Compound & Space group & Case & Functional & Remark & Result \\
\hline
zinc-blende GaAs & F-43m & F on As's site & DD-RSH-CAM & - & transition level above valence band (+2/0) 0.61 eV; transition level below conduction band (+2/0) 0.92 eV; transition level above valence band (0/-2) 1.52 eV; transition level below conduction band (0/-2) 0.01 eV \\
Ba8CuIn2 & C2/m & (100) surface, ending in half a plane of Cu over Ba & r2SCAN & - & work function 2.24 eV \\
monoclinic CaFe3O13P3 & P2_1/m, no. 11 & neutral V_Fe, 2a position, fractional coordinates 0, 0, 0, iron-rich environment & r²SCAN+U & - & formation energy 8.21 eV \\
La2Au4SnBi & P-3m1 & (10-10) surface, ending in SnBi over LaAu2 & r2SCAN & - & work function 4.46 eV \\
orthorhombic Br5CK2OOs & Pnma, no. 62 & (001) surface, O termination above Br, C, Br, Br and 2 K & r²SCAN+rVV10 & - & filled surface states above valence top 0.15 eV; tensile surface stress averaged over directions 0.0 N/m \\
orthorhombic BaN8OSi6 & Imm2, no. 44 & K_Ba & r²SCAN with HSE06 band edges & further charges may be stable & unpaired electrons (charge 0) 1; unpaired electrons (charge -1) 0.00 \\
Ba3V2O8 & R-3m & neutral O vacancy, site 6c at 0 0 0.33, O-rich & r2SCAN & - & formation energy 5.50 eV \\
4H-SiC & P63mc & C on Si's site next to interstitial N & HSE06 & C_Si–N_i(0) can rearrange into a lower defect; C_Si–N_i can rearrange into a lower defect & net spin moment (charge 0) 1 μB \\
BP0.108As0.892 & F-43m & random alloy & r2SCAN & - & volume 13.4 Å³ per atom \\
bixbyite O3Y2 & - & Li_Y, 8a site at (0, 0, 0) & r²SCAN with HSE06 band edges & - & transition level above valence band (+2/+1) 0.92 eV; transition level below conduction band (+2/+1) 4.73 eV; transition level above valence band (-1/-2) 1.62 eV; transition level below conduction band (-1/-2) 4.04 eV \\
tetragonal BeCd4Se5 & I-4, no. 82 & (210) surface, Se termination above Cd4BeSe3, from the bulk band edges & r²SCAN+rVV10 & - & ionization energy 6.04 eV \\
chalcopyrite BCuS2 & - & (103) surface, Cu termination above S and, on the other side, S termination above B & r2SCAN & - & mean surface energy 0.59 J/m²; empty surface states below conduction bottom 0.42 eV; mean tensile surface stress averaged over directions 0.7 N/m \\